Simulation summary

r2SCAN gives N in place of As at the interface of AlAs on GaAs(001) (1.56×10¹⁴ per cm²) an E(As site, bulk GaAs) − E(main interface site) of 1.22 eV, an energy at the As site in the seventh atomic layer of GaAs relative to the main interface site of 1.22 eV, an energy difference (As site in the 3rd atomic plane of GaAs minus main interface site) of 1.24 eV, an energy change on moving the impurity from the main interface site to the As site in the first atomic layer of GaAs of 0.56 eV, a solute energy relative to the main interface site (substituted for As, second atomic layer on the AlAs side) of 0.00 eV and an E(As site, bulk AlAs) − E(main interface site) of 0.03 eV. r²SCAN with hybrid band edges predicts that the a-La0.8P0.2O1.7/4H-SiC insulator-semiconductor interface (remark: a learned potential made the glass; this method failed a lab check: barrier for electrons) has a CBO (La0.8P0.2O1.7 minus 4H-SiC) of 1.181 eV.